hexagonal BaRh3Ge2 (P6/mmm)
functional: rev-vdW-DF2
remark: doubtful
average DOS within approximately ±0.2 eV of the Fermi level: 0.279 states/eV per atom

Mg2SnO4 (C2/m), -0.75% uniaxial strain along [100]
functional: DFT (PBEsol)
strain-induced change in total energy: 0.382 meV/atom
uniaxial stress σ (positive in tension): -1.216 GPa

triclinic HfTiSe4 (P-1)
functional: BEEF-vdW
remark: doubtful: the cells may differ in a second way, such as a distortion that only some of them made, so their differences needn't come from the stated change
calculated band-gap energy: 0.00 eV

rhombohedral Ge3Si6C (R3m)
functional: r2SCAN meta-GGA
V/N: 18.9 Å³/atom

tetragonal Gd2MoO2 (I4/mmm), +1% uniaxial strain along [001]
functional: r2SCAN-L
net magnetic moment μ: 3.58 μB/atom

Sc3Cu4 (I4/mmm), +1.6% biaxial strain in the (001) plane, other dimensions held
functional: r2SCAN meta-GGA
average nearest-neighbor distance ⟨dNN⟩: 2.699 Å
smallest first-neighbour distance of scandium: 2.701 Å
largest Sc–ligand distance in the first coordination shell: 2.772 Å

tetragonal AgAlHfSe4 (I-4)
functional: HSE06 hybrid DFT
calculated band-gap energy: 2.68 eV

monoclinic Ag7Zn3 (C2/m)
functional: PET-OMat-S (machine-learned potential)
formation energy from the elements: -0.02 eV per atom